At the PBEsol level, NaAgCdSiS2Se2 in P1 (remark: without LO-TO splitting) shows a highest zone-center phonon of 506 cm-1.